Computed values

| Crystal | Case | Method | Remark | Mo 3d core-electron binding energy shift (ΔCEBE) relative to the pristine lattice [eV] | Initial-state contribution to the Mo 3d core-level shift relative to the perfect crystal [eV] | Screening contribution to the Mo 3d binding-energy shift with respect to the pristine crystal [eV] |
|---|---|---|---|---|---|---|
| 2H-moly disulfide | complex of a N substitutional on S and an O substitutional on S (NS–OS), 2H polytype, at the measured lattice, charge -1, atom: Mo with 1 N at 2.02 Å, 1 O at 2.08 Å and 4 S at 2.41 to 2.42 Å, 2.0 Å from the defect | r²SCAN ΔSCF | such values missed their lab check, which had only other elements | -0.20 | -0.24 | 0.04 |